First-principles data

- bare GaN(10-10), band of the umbrella of CH3 bonded to N (mixed with the antisymmetric deformation of CH3 bonded to N; 7 modes per cell) at the reacting site after the step Hf(NMe2)4 → Hf(NMe2)3* + NMe2*, 1.0 nm² cell: rev-vdW-DF2 (remark: the product may have lower forms) harmonic wavenumber (intensity-weighted mean) 1388 cm-1
- amorphous In-Ga mixed oxide with a molar In-to-Ga ratio of 1:5, O atom (bonded to 1 In and 2 Ga; 3.51 Å from the defect) at interstitial H (charge -1; as a hydroxyl; nearest metals Ga at 2.2 Å, Ga at 2.4 Å, In at 2.7 Å, In at 3.0 Å and Ga at 3.2 Å): LAK on r2SCAN geometries (remark: such values missed their lab check; a learned potential made the glass; metals trap two of the electrons, and in HSE06 such forms are almost never as stable as charge +1; includes a lasting rearrangement of the glass) quadrupole coupling C_Q of ¹⁷O 3.19 MHz
- gas-phase protolysis Ir(EtCp)(CO)2 + HCOOH → Ir(HCOO)(CO)2 + EtCpH, EtCpH: 1-ethylcyclopentadiene: ωB97M-V//ωB97X-D3(BJ) Eckart tunneling factor at the highest transition state (100 °C) 4.2, Eckart tunneling factor at the highest transition state (200 °C) 2.4, Eckart tunneling factor at the highest transition state (300 °C) 1.8, Eckart tunneling factor at the highest transition state (400 °C) 1.5
- Co at the (221)[1-10] Σ9 STGB of fcc Ir, taking the place of iridium atoms, 2.25 solute atoms per square nanometre: DFT (LDA) magnetic moment of the Co solute 1.35 μB